First-principles data

Calculations on monoclinic Mg$_2$Sb$_2$O$_7$ [C2/m, #12] with SCAN+rVV10 yield a hole mass (harmonic mean over directions) of 4.195 m_e. Calculations on tetragonal calcium silver aluminum telluride (Ca$_2$AgAlTe$_4$) [I$\bar{4}$2m, #121] with DFT-LDA (remark: doubtful) yield a hole mass (harmonic mean over directions) of 1.450 m_e. With LDA (VWN), we obtain for KLi2LaP2 [P-3m1] a hole mass (harmonic mean over directions) of 0.439 m_e. Calculations on monoclinic hafnium zirconium nitride (HfZr$_2$N$_4$) [Cm, #8] with r2SCAN meta-GGA (remark: doubtful) yield a hole mass (harmonic mean over directions) of 0.703 m_e. With TASK, we obtain for orthorhombic calcium magnesium telluride (CaMg$_2$Te$_3$) [Immm, #71] a hole mass (harmonic mean over directions) of 0.420 m_e. Calculations on CuMn2InS4 [I-42m] with PBEsol+U yield a hole mass (harmonic mean over directions) of 0.702 m_e and a largest spin moment on one atom of 4.467 μB. With DFT (PBEsol), we obtain for rhombohedral lutetium scandium silver selenide (Lu$_2$Sc$_3$AgSe$_8$) [R3m, #160] a hole mass (harmonic mean over directions) of 0.644 m_e, a shear modulus (Hill average) of 14.84 GPa, a Young's modulus (Hill average) of 41.29 GPa, an elastic constant C11 of 84.75 GPa and an elastic constant C12 of 50.77 GPa. With TASK, we obtain for rhombohedral strontium tin fluoride (SrSnF$_6$) [R$\bar{3}$m, #166] (remark: doubtful) a hole mass (harmonic mean over directions) of 2.832 m_e. Calculations on rhombohedral ordered In$_{0.2}$Ga$_{0.8}$P$_{0.4}$As$_{0.6}$ [R3m, #160] with PBEsol+D3(BJ) yield a hole mass (harmonic mean over directions) of 0.089 m_e. Calculations on tetragonal CdBe$_4$SSe$_4$ [I$\bar{4}$m2, #119] with r2SCAN meta-GGA (remark: doubtful) yield a hole mass (harmonic mean over directions) of 0.525 m_e. With DFT (PBEsol), we obtain for orthorhombic PbSi$_4$C$_5$ [Imm2, #44] a hole mass (harmonic mean over directions) of 0.637 m_e, a shear modulus (Hill average) of 149.4 GPa, a Young's modulus (Hill average) of 356.1 GPa, a Poisson's ratio (Hill average) of 0.192 and a longitudinal speed of sound in a polycrystal of 8.477 km/s. With r2SCAN+D4+SOC, we obtain for orthorhombic sodium indium phosphide (Na$_3$InP$_2$) [Ibam, #72] a hole mass (harmonic mean over directions) of 0.442 m_e. With DFT (PBEsol), we obtain for Pb6ZnS2Se5 [R3m] a hole mass (harmonic mean over directions) of 0.654 m_e. Calculations on tetragonal Li$_4$OI$_2$ [I4/mmm, #139] with WC (remark: doubtful) yield a hole mass (harmonic mean over directions) of 1.586 m_e. With r2SCAN meta-GGA, we obtain for cubic tin hafnium oxide (SnHfO$_3$) [Pm$\bar{3}$m, #221] a hole mass (harmonic mean over directions) of 0.419 m_e and a highest zone-centre vibration of the computed cell of 581.0 cm⁻¹. Calculations on orthorhombic tin platinum oxide (SnPtO$_4$) [Fdd2, #43] with WC (remark: doubtful) yield a hole mass (harmonic mean over directions) of 2.649 m_e. Calculations on rhombohedral GeSn$_2$S$_3$Se$_3$ [R3, #146] with r2SCAN+D3(BJ) (remark: doubtful) yield a hole mass (harmonic mean over directions) of 0.593 m_e. With DFT (PBEsol), we obtain for rhombohedral Be$_3$ZnS$_3$Te [R3m, #160] a hole mass (harmonic mean over directions) of 0.405 m_e, a shear modulus (Hill average) of 47.54 GPa, a Young's modulus (Hill average) of 119.0 GPa, an elastic constant C11 of 153.6 GPa and an elastic constant C12 of 50.36 GPa. Calculations on triclinic ordered CdSi$_{0.5}$Ge$_{0.5}$P$_{0.5}$Sb$_{0.5}$As [P1, #1] with GLLB-SC yield a hole mass (harmonic mean over directions) of 0.104 m_e. With r2SCAN meta-GGA, we obtain for rhombohedral potassium calcium lead bromide (K$_2$CaPbBr$_6$) [R3, #146] a hole mass (harmonic mean over directions) of 2.924 m_e. With BEEF-vdW, we obtain for tetragonal lithium thiogallate [I$\bar{4}$2d, #122] a hole mass (harmonic mean over directions) of 0.658 m_e, an elastic constant C11 of 65.24 GPa, an elastic constant C12 of 28.50 GPa, an elastic constant C13 of 37.36 GPa and an elastic constant C33 of 65.79 GPa. Calculations on monoclinic ordered Al$_{0.75}$Ga$_{0.25}$Se$_{0.5}$S$_{0.5}$ [Pm, #6] with rVV10 yield a hole mass (harmonic mean over directions) of 0.381 m_e, a shear modulus (Hill average) of 17.92 GPa, a Young's modulus (Hill average) of 45.61 GPa, a highest zone-centre vibration of the computed cell of 453.5 cm⁻¹, an energy of mixing from Ga2SeS and Al2SeS in the P2/m structure of -10.85 meV/atom and a Poisson's ratio (Hill average) of 0.272. Calculations on monoclinic ordered Na$_{0.5}$Li$_{0.5}$AgSrS$_2$ [Cm, #8] with DFT (PBEsol) yield a hole mass (harmonic mean over directions) of 0.509 m_e, a shear modulus (Hill average) of 29.26 GPa, a Young's modulus (Hill average) of 74.31 GPa, a highest zone-centre vibration of the computed cell of 318.3 cm⁻¹, an energy of mixing from NaLi3Sr2S4 and NaAg3Sr2S4 in the Cm structure of -11.24 meV/atom and a Poisson's ratio (Hill average) of 0.270. With r2SCAN meta-GGA, we obtain for cubic magnesium beryllium selenide (MgBe$_3$Se$_4$) [P$\bar{4}$3m, #215] a hole mass (harmonic mean over directions) of 0.457 m_e, a highest zone-centre vibration of the computed cell of 540.5 cm⁻¹ and an energy of mixing from MgSe and BeSe in the F-43m structure of 73.28 meV/atom. With DFT (PBEsol), we obtain for monoclinic strontium tin lead oxide (Sr$_2$SnPbO$_6$) [Cm, #8] (remark: doubtful) a hole mass (harmonic mean over directions) of 1.840 m_e. With DFT (PBEsol), we obtain for trigonal barium platinum tungsten oxide (BaPtWO$_6$) [P312, #149] a hole mass (harmonic mean over directions) of 1.371 m_e, a shear modulus (Hill average) of 33.59 GPa, a Young's modulus (Hill average) of 90.34 GPa, an elastic constant C11 of 180.3 GPa and an elastic constant C12 of 105.8 GPa. Calculations on triclinic lutetium indium gold oxide (LuIn$_2$AuO$_6$) [P$\bar{1}$, #2] with vdW-DF-cx (remark: doubtful) yield a hole mass (harmonic mean over directions) of 1.198 m_e. With DFT-LDA, we obtain for monoclinic MgCu$_2$SiTe$_3$Se [Cm, #8] a hole mass (harmonic mean over directions) of 0.229 m_e. With DFT-LDA, we obtain for Al3AsSb2 [P63mc] (remark: doubtful: the gap is so narrow that the bands may be inverted) a hole mass (harmonic mean over directions) of 0.195 m_e. Calculations on trigonal KRb₂Nb₃O₉ [P3m1, no. 156] with DFT (PBEsol) (remark: doubtful) yield a hole mass (harmonic mean over directions) of 1.679 m_e. Calculations on tetragonal CaNbNO$_2$ [P4mm, #99] with DFT-LDA yield a hole mass (harmonic mean over directions) of 0.581 m_e, a shear modulus (Hill average) of 50.71 GPa, a Young's modulus (Hill average) of 132.5 GPa, an elastic constant C11 of 275.8 GPa and an elastic constant C12 of 70.75 GPa. With r2SCAN meta-GGA, we obtain for monoclinic In$_3$Y$_2$SbTe$_6$ [Cm, #8] a hole mass (harmonic mean over directions) of 0.283 m_e, a shear modulus (Hill average) of 12.79 GPa, a Young's modulus (Hill average) of 31.76 GPa, a highest zone-centre vibration of the computed cell of 171.7 cm⁻¹, an energy of mixing from InYTe2 and InSbTe2 in the R3m structure of 4.502 meV/atom and a Poisson's ratio (Hill average) of 0.242.